compound; space group; system; method; remark; isotropic hyperfine interaction with the ²⁹Si nucleus [MHz]; axial spin-dipolar term b of the ²⁹Si A-tensor (A∥ = a_iso + 2b) [MHz]
diamond cubic Si; Fd-3m; S on Si's site next to a vacancy of Si, charge +1, spin 1/2, about Cs symmetry, nucleus: Si with 4 Si at 2.34 to 2.38 Å, 5.91 Å from the atom with the most spin, mean of 2 alike; r2SCAN on HSE06 geometries; the isotropic part lacks core polarization; -22.0; -3.53